Calculated properties

- Pu5Pt3 [P63/mcm]: r2SCAN reflectance (450 nm) 54 %, reflectance (550 nm) 58 %, reflectance (633 nm) 59 %, reflectance (650 nm) 59 %
- LaYRhGa [Amm2]: r2SCAN reflectance (450 nm) 48 %, reflectance (550 nm) 48 %, reflectance (633 nm) 54 %, reflectance (650 nm) 54 %